DD-r2SCANH predicts that CdHfF6 (space group Fm-3m, #225) (on the lattice of ZnHfF6) has a calculated electronic band gap of 11.4 eV. PBE0-1/3 predicts that InAl2P2As (space group Imm2, #44) has a calculated smallest direct gap of 3.159 eV. PBEsol predicts that Ba4Ge3O10 (space group I4/mmm) (-0.75% uniaxial strain along [110]) has a calculated electronic band gap of 0.6 eV. PBEsol predicts that IrPt2Ag (space group Pmmm, #47) has a v_t (polycrystal) of 2.133 km/s and a Debye characteristic temperature from elastic data of 288.7 K. optB88-vdW predicts that CuGeSb (space group P213, #198) (remark: doubtful: it includes the strain energy of another functional's geometry) has an enthalpy of formation of 0.2 eV/atom. r²SCAN predicts that RbTcF6 (space group Fm-3m, #225) (remark: doubtful) has an average Rb-site bond length (6 nearest neighbors) of 2.803 Å. r²SCAN gives HfSi5C6 (space group R3, #146) (+1.5% biaxial strain in the (0001) plane) a wavenumber of the lowest-lying optical phonon at the Brillouin zone centre (negative if imaginary) of 126.0 cm⁻¹, an average ε_∞ of 7.930, a zero-frequency electronic refractive index (directional average) of 2.816 and a Δn (n_e − n_o) of 0.070. AM05 predicts that Ga4As2BiP (space group I-4) has a volume of 25 A^3/atom. PBEsol predicts that HfOS (space group P4/nmm, #129) has a wavenumber of the lowest-lying optical phonon at the Brillouin zone centre (negative if imaginary) of 125.5 cm⁻¹, an average κ_L at 300 K of 16.75 W/mK, a lattice contribution to the thermal conductivity normal to the c axis at 300 K of 19.38 W/mK, a κ_L,c(300 K) of 11.48 W/mK and a lattice thermal conductivity (κ_xx + κ_yy + κ_zz)/3 at 300 K with one isotope per element of 16.92 W/mK. PET-MAD-S 1.6 (machine-learned potential) predicts that Li4AuNI2 (space group Immm, #71) has an enthalpy of formation of -0.9 eV/atom. r2SCAN+D3(BJ) gives BeZn3O4 (space group I-42m, #121) a calculated smallest direct gap of 2.164 eV. PBEsol predicts that GeSi2 (space group I41/amd, #141) (-2% uniaxial strain along [100]) (remark: without LO-TO splitting) has a maximum zone-center phonon frequency (no LO-TO splitting) of 493 cm⁻¹. HSE06 gives Al6P2AsSb3 (space group P3m1, #156) (on the lattice of Ga6P2AsSb3) a calculated electronic band gap of 1.0 eV. WC gives LiCdAlTe3 (space group Cm) a volume of 31 A^3/atom. r²SCAN predicts that Sc2Ti4C3 (space group C2/m) (on the lattice of Zr4Sc2C3) has a mean density of states in a window of roughly ±0.2 eV centred on E_F of 0.729 states/eV per atom. PBEsol gives Rb4RhO4 (space group C2/m, #12) a polycrystalline shear modulus in the Voigt-Reuss-Hill approximation of 14.59 GPa, a Young's modulus (Voigt–Reuss–Hill average) of 37.46 GPa, a largest atomic spin magnetic moment of 1.361 μ_B, a Poisson's ratio (Voigt–Reuss–Hill average) of 0.284, a longitudinal acoustic velocity (polycrystalline average) of 3.272 km/s and a v_t (polycrystal) of 1.797 km/s.